HfZrO$_4$ (space group Pc), nitrogen replacing oxygen (N$_{\mathrm{O}}$), polar orthorhombic phase, Hf and Zr in alternate (001) planes, charge 0, spin 1/2, on the O site with 2 Hf and 1 Zr at a mean 2.11 Å, about C1 symmetry, nucleus: Zr with 6 O at 2.04 to 2.29 Å and 1 N at 2.20 Å, 2.2 Å from the atom with the most spin | HSE06 (remark: this charge is never the stable one; the isotropic part is numerically unsure by about 3 MHz; the isotropic part lacks core polarization) | isotropic component of the ⁹¹Zr hyperfine tensor 10.8 MHz